First-principles data

We ran PBEsol on Ga$_{Zn}^{0}$ in GaZnIr$_{2}$ (P4/mmm, #123) (32-atom supercell, elemental reference states) and found that its ΔE$_{f}$ is -0.75 eV.
We ran r2SCAN on the (010) surface of Cd$_{4}$S$_{3}$Te (Cm, #8) (film thickness 6.4 Å) and found that its theoretical minimum direct band gap is 2.255 eV.
We ran PBEsol on the (110) surface of Co$_{2}$CrGe (Fm$\bar{3}$m, #225) (film thickness 8.0 Å) and found that its specific surface energy is 2.18 J/m^2.
We ran r2SCAN on Cu$_{4}$Sr$_{4}$Si$_{3}$Ge$_{5}$ (Cm, #8) (remark: doubtful: this method may have relaxed the cell to another structure than the given one) and found that its E$_{mix}$ (ref. SrCuSi$_{2}$ and SrCuGe$_{2}$, both Cmcm) is 5.249 meV atom⁻¹.
When PdIrAg$_{6}$Ru (Imm2, #44) is calculated with SevenNet-l3i5 (machine-learned potential), the v$_{t}$ (polycrystal) is 1.576 km s⁻¹ and the Debye temperature derived from elastic moduli is 205.3 K.
We ran r2SCAN+SOC on SnY$_{4}$Te$_{4}$ (C2/m, #12) (remark: doubtful: it includes the strain energy of another functional's geometry) and found that its E$_{f}$ is -1.53 eV per atom.
We ran r2SCAN on Mo$_{Si}$ in orthorhombic BeSiN$_{2}$ (substitution level 1/8) and found that its net magnetic moment of the simulation cell (spin only) is 2 Bohr magnetons.
We ran rev-vdW-DF2 on N$_{2}$SI$_{2}$ (P2$_{1}$/c, #14) and found that its electron effective mass m* is 2.12 mₑ.